{"compound": "BaInP", "space_group": "P4/nmm", "system": "neutral In-on-Ba antisite, 24-atom supercell, elemental reference states", "method": "AM05", "remark": "doubtful: it includes the strain energy of another functional's geometry", "formation energy [eV]": 2.98}
{"compound": "ZrVSi2O7", "space_group": "C2", "system": "neutral O vacancy (site 3 of 4), supercell of 33 atoms", "method": "PBEsol", "net spin moment of the cell [μB]": 8.999, "largest spin moment on one atom [μB]": 2.470}
{"compound": "La8PtAu2", "system": "(110) film, about 10 Å thick (on the ordered crystal's own axes)", "method": "PBEsol", "lattice constant a [Å]": 6.888, "lattice constant b [Å]": 9.783, "mean distance to the nearest neighbour [Å]": 2.950, "height between the outermost atoms [Å]": 9.411}
{"compound": "ordered AlP0.8As0.2", "space_group": "Cm", "method": "TM", "remark": "doubtful", "electron effective mass [electron masses]": 0.32}
{"compound": "TiCoSi", "space_group": "P31m", "system": "Rh substitutional on Ti, site fraction 1/9", "method": "r2SCAN", "substitution energy [eV]": 0.52}
{"compound": "Cu2GaBS4", "space_group": "Ama2", "method": "PET-MAD-S 1.6 (machine-learned potential)", "shear modulus (Hill average) [GPa]": 41.25, "Young's modulus (Hill average) [GPa]": 106.9, "highest zone-centre vibration of the computed cell [cm⁻¹]": 704.6, "Poisson's ratio (Hill average)": 0.296, "longitudinal speed of sound in a polycrystal [km/s]": 5.777, "transverse speed of sound in a polycrystal [km/s]": 3.110}
{"compound": "(010) Sc3P surface", "space_group": "Pnma", "system": "8.3 Å thick film", "method": "LDA", "density of states within about 0.2 eV of the Fermi level [states/eV per atom]": 1.242}
{"compound": "Ir2Ni4GaSi", "space_group": "P-4m2", "method": "r2SCAN", "density of states within about 0.4 eV of the Fermi level [states/eV per atom]": 0.731, "spin polarisation near the Fermi level [%]": -50.30, "largest spin moment on one atom [μB]": 0.818}
{"compound": "TiSn3S8", "space_group": "R-3m", "system": "neutral Sn interstitial, 24-atom supercell, elemental reference states", "method": "LDA", "remark": "doubtful: it includes the strain energy of another functional's geometry", "formation energy [eV]": -1.17}
{"compound": "Sn2GeSi2", "space_group": "C2/m", "system": "In substituting for Ge, 1 in 6", "method": "r2SCAN", "substitution energy [eV]": 0.64}
{"compound": "MnFe2Ge", "system": "slab cut parallel to the (110) plane, ~8 Å thick", "method": "PBEsol", "lattice constant a [Å]": 3.974, "lattice constant b [Å]": 5.621, "mean distance to the nearest neighbour [Å]": 2.408, "height between the outermost atoms [Å]": 6.564}
{"compound": "Ca2Ag", "space_group": "I4/mmm", "system": "Au substitutional on Ag, site fraction 1/9", "method": "rMS-RPBEl", "remark": "doubtful: it includes the strain energy of another functional's geometry", "substitution energy [eV]": -1.00}
{"compound": "Fe5Co6Ge", "space_group": "Immm", "method": "r2SCAN", "lattice constant a [Å]": 4.028, "lattice constant b [Å]": 5.675, "lattice constant c [Å]": 12.10}
{"compound": "(100) ZrNbGa surface", "space_group": "P4/nmm", "system": "3.8 Å thick film", "method": "optB88-vdW", "work function [eV]": 4.03}
{"compound": "Si4C3Ge", "space_group": "Pm", "method": "LDA", "remark": "doubtful: it includes the strain energy of another functional's geometry", "formation energy [eV per atom]": 0.11}
{"compound": "(11-20) Cs5AuAs2 surface", "space_group": "R-3m", "system": "9.2 Å thick film", "method": "r2SCAN", "ionization energy [eV]": 1.97}